Calculated properties

Q: What does r2SCAN+rVV10 give for an orthorhombic (Pca2_1) Hf0.5Zr0.5O2(001) ferroelectric capacitor with Ti-terminated TiN(111) electrodes at zero bias (8 cation planes thick, ordered alloy, rock-salt TiN strained to fit the film, abrupt single-domain model, polarization counted from cubic fluorite, polarized from bottom to top, with one added O atom in the bottom electrode, one per 79 Å², neutral cell) (remark: not checked against measurements; an electrode reconstructed; the defect may be spread over several sites; the film became distorted at an interface)?
A: The nearest-neighbour Ti distance of the extra O after relaxation is 2.12 angstrom and the distance from the added O to the nearest O (after relaxation) is 2.82 Å.